compound, symmetry, case, functional, result
Y4BS3, #65, -, PBEsol, theoretical density 4.77 g/cm3; formation energy with respect to competing phases 28 meV per atom; density of states at the Fermi energy 0.31 per eV per atom
ErGa6, #125, -, anisotropic Eliashberg theory in r2SCAN, r2SCAN superconducting critical temperature from the anisotropic Eliashberg equations 1.6 K
Be3AlAsTe3, #31, -, HSEsol, static dielectric constant 8.9
SrCu2O4, #88, -, r2SCANh, cell volume per atom 11.9 Å³/atom
TiTeSe2O8, Aem2, -, r2SCAN+rVV10, cell volume per atom 12.2 Å³/atom
MnCrVO6, #113, -, HSEsol, calculated E_g^dir 1.59 eV; theoretical density 5.07 g/cm3; formation energy with respect to competing phases 56 meV per atom
Ba2Pt2Zn, #139, -, "r2SCAN, for the best-conducting or the mean polarisation", lowest plasmon energy for the most conductive or the average polarisation 7.76 eV
AlZr3N2 (10-10), #194, -, r2SCAN, surface energy γ 1.65 J/m^2
As2Te2S, #166, -, r2SCAN+D4, formation energy from the elements -0.03 eV atom⁻¹
Cu2Pd3O5, #66, temperature: 300, "Boltzmann equation in PET-MAD, on a structure that the potential relaxed and DFT didn't", "proportion of lattice thermal conductivity due to interband phonon tunnelling at 300 K (Boltzmann transport, machine-learned interatomic potential) 2.13 %; 4ph share of the total scattering rate of heat-carrying phonons at 300 K (phonon BTE with an ML potential) 8.8 %; MLIP-BTE mean free path Λ_50 at 50% thermal conductivity accumulation at 300 K 98.9 nm; 300 K lattice thermal conductivity (LTC) along a from the Peierls–Boltzmann equation using a machine-learned potential 24.44 W/m·K; phononic thermal conductivity κ_ph parallel to the crystallographic b axis at 300 K from the BTE with a machine learning potential (MLP) 33.78 W/m·K; MLIP-based BTE lattice thermal conductivity along c at 300 K 32.02 W/m·K"
CsGeH3, R3m, (01-12) surface, r2SCAN+rVV10, surface energy γ 0.22 J/m^2
AcPaO4, #141, -, r2SCAN, magnetization M 0.00 μB/atom